At the r2SCAN+U level, Sr3CoInO6 (R-3c) shows a nearest neighbours (Co–O) of 1.96 Å, a nearest neighbours (In–O) of 2.20 Å and a nearest neighbours (Sr–O) of 2.54 Å.